Simulation summary

Co3Al3Si in R-3m
functional: PET-OMat-S (machine-learned potential)
lowest Γ-point phonon frequency excluding acoustic modes (imaginary reported as negative): 104.5 cm-1

C4H8N10S8 in P-1
functional: r²SCAN+D4
lowest Γ-point phonon frequency excluding acoustic modes (imaginary reported as negative): 39.72 cm-1
mean high-frequency relative permittivity: 4.822
mean long-wavelength refractive index: 2.196